Simulation summary

compound & system & method & remark & result \\
\hline
(La, Ga) co-substituted perovskite CaTiO$_3$ (4 La on Ca sites and 4 Ga on Ti sites per 8 formula units) & one SQS realization, zero-stress geometry, s.g. P1, a ≤ b ≤ c in pseudocubic notation & LDA & not checked against measurements; the perovskite cell's tilts and polarity may come from its cation order; includes local shifts around the defects & mean polar off-centring of titanium along the a axis 0.011 Å; average b-axis polar displacement of titanium atoms 0.024 Å; mean Ti polar displacement along the c axis 0.024 Å; polarization estimated from nominal ionic charges 0.9 μC cm⁻² \\
(Mg, Ta) co-doped rutile TiO$_2$ with 1 Mg and 2 Ta on Ti sites in 16 formula units & lowest-energy configuration found, relaxed to zero stress, space group Cm, parent rutile axes with a ≤ b & LDA & not checked against measurements; the rutile cell can't hold a distortion that may lower it; functionals disagree on how polar it is; undoped rutile TiO2 comes out much too soft; includes local shifts around the defects & mean polar off-centring of titanium along the a axis 0.009 Å; average b-axis polar displacement of titanium atoms 0.009 Å; mean Ti polar displacement along the c axis 0.005 Å \\
rutile TiO2 with 1 Be for Ti and 2 Ta for Ti in 16 formula units & lowest arrangement found, stress-free, space group Cm, the ideal rutile cell's axes a ≤ b & PBEsol & not checked against measurements; the rutile cell is partly reconstructed; the rutile cell can't hold a distortion that may lower it; undoped rutile TiO2 comes out much too soft; includes local shifts around the defects & mean polar off-centring of titanium along the a axis 0.016 Å; average b-axis polar displacement of titanium atoms 0.001 Å; mean Ti polar displacement along the c axis 0.000 Å \\
anatase TiO2 with 1 N for O and 1 F for O in 16 formula units & lowest arrangement found, stress-free, space group Pmm2, the ideal anatase cell's axes a ≤ b & LDA & not checked against measurements; includes local shifts around the defects & mean polar off-centring of titanium along the a axis 0.000 Å; average b-axis polar displacement of titanium atoms 0.000 Å; mean Ti polar displacement along the c axis 0.009 Å; polarization estimated from nominal ionic charges 1.8 μC cm⁻² \\
La-doped rutile TiO$_2$ with 2 La replacing Ti and 1 O vacancy per 8 formula units & lowest-energy configuration found, (001) film under -2% biaxial strain, space group P1, ideal rutile axes with a ≤ b & LDA & not checked against measurements; the rutile cell is partly reconstructed; undoped rutile TiO2 comes out much too soft; includes local shifts around the defects & mean polar off-centring of titanium along the a axis 0.025 Å; average b-axis polar displacement of titanium atoms 0.007 Å; mean Ti polar displacement along the c axis 0.058 Å; polarization estimated from nominal ionic charges 9.9 μC cm⁻² \\
rutile TiO2 with 1 Hf for Ti in 8 formula units & (110) film clamped to the lattice of RuO2, space group P1, the ideal rutile cell's axes a ≤ b & LDA & not checked against measurements; functionals disagree on how polar it is; for one orientation of the dopants; undoped rutile TiO2 comes out much too soft; includes local shifts around the defects & mean polar off-centring of titanium along the a axis 0.014 Å; average b-axis polar displacement of titanium atoms 0.010 Å; mean Ti polar displacement along the c axis 0.007 Å \\
anatase TiO$_2$ supercell of 8 formula units with 4 Ti replaced by Ga and 2 O vacancies & lowest-energy config. found, stress σ = 0, s.g. P1, ideal anatase axes a ≤ b & r2SCAN+rVV10 & not checked against measurements; the anatase cell is probably only metastable; the anatase cell is partly reconstructed; an anion lies between two sites, so this means little; includes local shifts around the defects & mean polar off-centring of titanium along the a axis 0.026 Å; average b-axis polar displacement of titanium atoms 0.058 Å; mean Ti polar displacement along the c axis 0.127 Å; polarization estimated from nominal ionic charges 23.5 μC cm⁻² \\
perovskite SrTiO3 with 1 Hf for Ti in 4 formula units & (111) film at 0% biaxial strain, space group P1, pseudocubic axes a ≤ b ≤ c & r2SCAN+rVV10 & not checked against measurements; for one orientation of the dopants; omits the quantum motion that keeps real SrTiO3 non-polar; includes local shifts around the defects & mean polar off-centring of titanium along the a axis 0.037 Å; average b-axis polar displacement of titanium atoms 0.035 Å; mean Ti polar displacement along the c axis 0.076 Å \\
Lu-doped anatase TiO$_2$ with 2 Lu substituting for Ti and 1 oxygen vacancy per 16 formula units & lowest-energy config. found, stress σ = 0, s.g. P1, ideal anatase axes a ≤ b & PBEsol & not checked against measurements; functionals disagree on whether it's polar; includes local shifts around the defects & mean polar off-centring of titanium along the a axis 0.006 Å; average b-axis polar displacement of titanium atoms 0.013 Å; mean Ti polar displacement along the c axis 0.006 Å \\
rutile TiO$_2$ codoped with 1 Sc_Ti and 1 Cl_O per 8 f.u. & lowest-energy configuration found, relaxed to zero stress, space group Cm, parent rutile axes with a ≤ b & r2SCAN+rVV10 & not checked against measurements; undoped rutile TiO2 comes out much too soft; includes local shifts around the defects & mean polar off-centring of titanium along the a axis 0.083 Å; average b-axis polar displacement of titanium atoms 0.058 Å; mean Ti polar displacement along the c axis 0.000 Å \\
Y-doped rutile TiO$_2$ with 2 Y replacing Ti and 1 O vacancy per 8 formula units & lowest-energy configuration found, (110) film under -2% biaxial strain, space group P1, ideal rutile axes with a ≤ b & r2SCAN+rVV10 & not checked against measurements; for one orientation of the dopants; undoped rutile TiO2 comes out much too soft; includes local shifts around the defects & mean polar off-centring of titanium along the a axis 0.090 Å; average b-axis polar displacement of titanium atoms 0.090 Å; mean Ti polar displacement along the c axis 0.002 Å \\
SrTiO$_3$ perovskite (1 In replacing Ti, 1 H interstitial, 4-f.u. cell) & stress-free P1 cell, most stable ordering found, pseudocubic frame with a ≤ b ≤ c & r2SCAN+rVV10 & not checked against measurements; omits the quantum motion that keeps real SrTiO3 non-polar; includes local shifts around the defects & mean polar off-centring of titanium along the a axis 0.008 Å; average b-axis polar displacement of titanium atoms 0.040 Å; mean Ti polar displacement along the c axis 0.114 Å \\